formula & space group & theory & static k value \\
\hline
CsYIn2Cl6 & R3 & PBEsol & 11.8 \\